HSE06 predicts that a carbon-for-aluminum substitution next to a lanthanum-for-aluminum substitution (C_Al–La_Al) in alpha-alumina (charge +2, spin 1/2, about C1 symmetry, nucleus: O with 4 Al at 1.85 to 1.98 Å, 4.83 Å from the atom with the most spin) has a p-projected spin magnetization within the atom's PAW sphere of 0.015 electrons.

HSE06 gives a lithium-for-gallium substitution next to a tin-for-gallium substitution (Li_Ga–Sn_Ga) in β-gallium oxide [C2/m, No. 12] (charge 0, spin 1/2, on the Ga site with 6 O at a mean 2.00 Å and the Ga site with 6 O at a mean 2.00 Å, about C1 symmetry, nucleus: O with 2 Ga at 1.80 Å and 1 Li at 1.97 Å, 2.91 Å from the atom with the most spin) a p-projected spin magnetization within the atom's PAW sphere of 0.030 electrons.

HSE06 gives a magnesium-for-hafnium substitution next to an yttrium-for-hafnium substitution (Mg_Hf–Y_Hf) in monoclinic hafnium oxide [P21/c, No. 14] (charge 0, spin 1/2, about C1 symmetry, nucleus: O with 3 Hf at 2.06 to 2.12 Å, 2.56 Å from the atom with the most spin) a p-projected spin magnetization within the atom's PAW sphere of 0.041 electrons.

HSE06 predicts that a fluorine-for-oxygen substitution next to a gallium-for-hafnium substitution (F_O–Ga_Hf) in ordered Hf0.5Zr0.5O2 [Pc, No. 7] (polar orthorhombic phase, Hf and Zr in alternate (001) planes, charge -1, spin 1/2, on the O site with 2 Hf and 1 Zr at a mean 2.11 Å, about C1 symmetry, nucleus: O with 1 Ga at 1.98 Å, 2 Zr at 2.15 to 2.21 Å and 1 Hf at 2.21 Å, 1.98 Å from the atom with the most spin) (remark: this charge is never the stable one) has a p-projected spin magnetization within the atom's PAW sphere of 0.036 electrons.

HSE06 predicts that a hafnium-for-zirconium substitution next to a silicon-for-zirconium substitution (Hf_Zr–Si_Zr) in baddeleyite (zirconia) (charge -1, spin 1/2, about C1 symmetry, nucleus: O with 3 Zr at 2.08 to 2.18 Å, 2.69 Å from the atom with the most spin) has a p-projected spin magnetization within the atom's PAW sphere of 0.015 electrons.

HSE06 predicts that copper incorporated on the boron sublattice in BN [F-43m] (charge 0, spin 1, about C2v symmetry, nucleus: N with 3 B at 1.49 to 1.53 Å and 1 Cu at 1.79 Å, 1.79 Å from the atom with the most spin, mean of 2 alike) has a p-projected spin magnetization within the atom's PAW sphere of 0.100 electrons.

HSE06 predicts that Na on Mg's site next to a vacancy of Mg in MgO [Fm-3m] (charge 0, spin 3/2, about Cs symmetry, nucleus: O with 4 Mg at 2.02 to 2.17 Å and 1 Na at 2.25 Å, with the most spin, mean of 2 alike) has a p-projected spin magnetization within the atom's PAW sphere of 0.640 electrons.

HSE06 predicts that interstitial Ag in β-Si3N4 [P63/m] (charge 0, spin 1/2, about C3h symmetry, nucleus: N with 3 Si at 1.74 to 1.75 Å, 2.86 Å from the atom with the most spin, mean of 6 alike) has a p-projected spin magnetization within the atom's PAW sphere of 0.013 electrons.